compound, system, method, remark, ¹⁷O quadrupole coupling constant (C_Q) [MHz], quadrupolar asymmetry parameter η_Q
low-density a-InGaZnO4 model with ρ = 5.53 g·cm⁻³, "O atom (bonded to 1 In and 2 Zn; 2.49 Å from the defect) at interstitial H (charge -1; as H on metal; nearest metals Zn at 1.6 Å, In at 2.0 Å, Zn at 3.2 Å, Zn at 3.3 Å and In at 3.7 Å)", r2SCAN meta-GGA, such values missed their lab check; a learned potential made the glass; usually not the lowest form at this charge, 5.54, 0.33